Simulation summary

Within r2SCAN, the (010) surface of Y3Pt in Pnma is found to have a work function Φ of 2.89 eV.

Within r2SCAN, a (10-10)-oriented surface of Ta3AlC2 MAX phase is found to have a work function Φ of 3.87 eV.